compound  symmetry  system  theory  remark  result
CaS<sub>2</sub>O<sub>7</sub>  P-1  -  vdW-DF2  doubtful: it includes the strain energy of another functional's geometry  ΔH<sub>f</sub> -1.83 eV/atom
Zr<sub>4</sub>N<sub>3</sub>  R3m  biaxially strained by +1.6% in the (0001) plane  PBEsol  doubtful: the average over energy may be far from the value at the Fermi level itself, and can even change the other way  density of states N(E) averaged over approximately E<sub>F</sub> ± 0.2 eV 0.648 states/eV per atom
AlLu<sub>3</sub>Te<sub>6</sub>  R-3  -  SG4  -  average volume per atom 29.3 A^3/atom
CdHg4Se5  I-4  -  PBEsol+D3(BJ)  -  calculated band gap E<sub>g</sub> 0.00 eV
Zn<sub>3</sub>Mg<sub>3</sub>S<sub>4</sub>Se<sub>2</sub>  P3m1  -  HSE06  -  average volume per atom 22.4 A^3/atom
Sn<sub>2</sub>In<sub>3</sub>Co<sub>4</sub>Sb  P3m1  -  OFR2  -  calculated band gap E<sub>g</sub> 0.00 eV
CaCu2Al  R-3m  -  HSE06  -  bulk modulus 55 GPa
LaYAgAl  P4mm  -  AM05  -  density of states N(E) averaged over approximately E<sub>F</sub> ± 0.2 eV 0.764 states/eV per atom; average v<sub>F</sub> 2.961 10⁵ m/s